Crystal	Space group	Theory	Remark	Theoretical band gap [eV]
trigonal ScAgTe<sub>2</sub> (scandium silver telluride)	#156	HSE06 hybrid DFT	-	1.29
tetragonal CuZrF<sub>6</sub> (copper zirconium fluoride)	#87	HSE06 hybrid DFT	doubtful: the cells may differ in a second way, such as a distortion that only some of them made, so their differences needn't come from the stated change	3.73
monoclinic Sc<sub>2</sub>SnGeSb<sub>2</sub>Te<sub>8</sub>	#6	DFT-LDA	-	0.47
monoclinic BaMgAsO<sub>4</sub>F	#15	B3LYP	-	6.16